Simulation summary

According to DFT-r2SCAN, Al4Fe3Mn2 [P-3m1] (at 12 GPa) has a DOS near EF (about ±0.2 eV) of 0.387 states/eV per atom, a spin polarisation in the vicinity of the Fermi level of 2.58 % and a largest atomic spin magnetic moment of 3.157 Bohr magnetons. At the DFT-r2SCAN level, Fe5Ir [Cmmm] shows a DOS near EF (about ±0.2 eV) of 0.521 states/eV per atom, a spin polarisation in the vicinity of the Fermi level of -43.10 % and a largest atomic spin magnetic moment of 2.850 Bohr magnetons. At the r²SCAN+D3(BJ) level, B19 IrW [Pmma] (-1.2% uniaxial strain along [001]) shows a DOS near EF (about ±0.2 eV) of 0.560 states/eV per atom, an average electron speed at the Fermi level of 5.904 10⁵ m/s, an elastic strain energy of 3.879 meV atom⁻¹ and a longitudinal stress in uniaxial tension (+) or compression (−) of -6.947 GPa. According to optB88-vdW, 1T-niobium diselenide [P-3m1] (+2.4% uniaxial strain along [1-100]) has a DOS near EF (about ±0.2 eV) of 0.654 states/eV per atom and an average electron speed at the Fermi level of 4.141 10⁵ m/s. According to DFT (LDA), CaIn2Sb [P4/mmm] has a DOS near EF (about ±0.2 eV) of 0.434 states/eV per atom. At the WC level, Al6Ga2Ir [P-62m] shows a DOS near EF (about ±0.2 eV) of 0.296 states/eV per atom. At the DFT-PBEsol level, Ge2TaVZr2 [Immm] shows a DOS near EF (about ±0.2 eV) of 0.510 states/eV per atom, a GH of 82.50 GPa, an E_VRH of 211.4 GPa, a Poisson's ratio (Voigt–Reuss–Hill average) of 0.281, a polycrystalline P-wave velocity of 5.492 km s⁻¹ and an isotropic aggregate VS of 3.030 km s⁻¹. According to optB86b-vdW+U, SbScY [I4/mmm] has a DOS near EF (about ±0.2 eV) of 1.386 states/eV per atom.